Simulation summary

Within r2SCAN + transition-state theory with a kT/h prefactor, missing O atom near the interface of amorphous HfO₂ with amorphous InGaZn₄O₇ (2.9 Å into the amorphous InGaZn4O7 from interface 2, total charge 0, reaction: the O vacancy + H2 → 2 H on its cations) (remark: one path at one site in one model; not checked against measurements) is found to have a log10 of the backward rate constant in s⁻¹, including ZPE correction, at 125 °C of -4.2 and a log10 of the backward rate constant in s⁻¹, including ZPE correction, at 400 °C of 3.0.

Within r²SCAN, amorphous gallium zinc oxide (Ga:Zn = 1:5 in atomic ratio) with interstitial oxygen (peroxide dumbbell when relaxed at charge 0, O–Zn bonds of 1.94/2.00 Å at one end and 1.96/1.97 Å at the other, εF at CBM, vs. ½O₂) (remark: a learned potential made the glass; not checked against measurements, and a related check on crystals missed; a single hole may be bound too weakly; one site in one model) is found to have an E_f (q = -1) of -0.27 eV.

Within HSE06 ΔSCF on r2SCAN+rVV10 geometries, a C atom (in C5H5; bonded to H and 2 C, and to In of the surface) of reacted MgCp2 (split into C5H5Mg (on O and Zn) and C5H5 (on In)) on bare, unpassivated amorphous InGaZnO₄ (surface coverage 0.86 nm⁻²) (remark: not checked against measurements; one small patch, and a learned potential made the glass; other products may be lower) is found to have a chemical shift of the C 1s binding energy against C with H, 2 C and Mg neighbours in magnesocene vapour of -0.14 eV.

Within RPBE//rev-vdW-DF2, Cu(P(CH3)3)(acac) adsorbed on Cu(111) (acac: acetylacetonate) (remark: the same calculation in rev-vdW-DF2 missed its lab check) is found to have an adsorption energy, with more negative values meaning stronger binding of 0.26 eV and a formation energy referenced to solid Cu and gas-phase CH₄, H₂O, PH₃ and H₂ of 8.37 eV.

C₂H₆ adsorbed on the fluorinated m-ZrO₂(1̄11) surface with a surface F density of 18.0 nm⁻² (molecularly adsorbed at 0.75 per nm²) was studied in r2SCAN+rVV10 (remark: the surface is metastable, as it has a lower form), where its nearest nonbonded approach of adsorbate H to surface Zr equals 2.93 Å, its largest Δd(C-H) on adsorption equals 0.006 Å and its largest-magnitude change in C-C bond length on adsorption (signed) equals -0.001 Å.

MoO₂Cl₂* → MoO₂Cl* + Cl* on Mo(110) with 5.3 × 10¹⁴ Cl atoms/cm² present beforehand (1.12 nm² surface supercell) was studied in harmonic transition-state theory on r2SCAN+rVV10//rev-vdW-DF2 (remark: the same calculation in rev-vdW-DF2 missed its lab check on clean surfaces' barriers; the layer rearranges into a higher form than its reference, and a lower one may exist; may be too fast, as any rise to the separated fragments isn't counted), where its log10 of the reactive sticking coefficient at 300 °C, neglecting site blocking by the layer equals 0.0.

An O atom (neighbours Ga at 1.87 Å (which has 3 O), Zn at 1.94 Å (5 O), Zn at 2.02 Å (4 O), Zn at 2.32 Å (4 O); 2.11 Å from the defect) at an O vacancy holding one H (charge 0; as H on metal; the missing O was bonded to 1 Ga and 2 Zn; nearest metals Zn at 1.4 Å, Zn at 2.0 Å, Ga at 2.6 Å, Ga at 3.2 Å and Zn at 3.5 Å) in amorphous Ga-Zn mixed oxide with a molar Ga-to-Zn ratio of 1:2 was studied in LAK on r2SCAN geometries (remark: not checked against measurements; a learned potential made the glass; this form is never the stable one in HSE06), where its ¹⁷O isotropic hfcc equals -28.5 MHz, its smallest-magnitude ¹⁷O A-tensor principal component equals -15.7 MHz, its intermediate-magnitude principal value of the ¹⁷O hyperfine tensor equals -16.3 MHz and its ¹⁷O hyperfine coupling Azz (largest-magnitude principal value) equals -53.4 MHz.

Within HSE06 ΔSCF, an O atom (bonded to 1 Ga at 1.82 Å, 2 Zn at 2.04 to 2.09 Å and 1 In at 2.11 Å; 6.9 Å into the amorphous In3GaZn2O8 from the interface) in a stack of amorphous In₃GaZn₂O₈ with an amorphous HfO₂ overlayer (remark: atoms' shifts narrowly missed their lab check; one small model of the interface) is found to have an O 1s binding energy shift relative to the average inside the amorphous In₃GaZn₂O₈ of 0.27 eV.